DFT results

InGa5NP4As [R3, #146]
functional: DFT-PBEsol
ΔE_mix vs. R3 In6NP4As and R3 Ga6NP4As: 3.346 meV atom⁻¹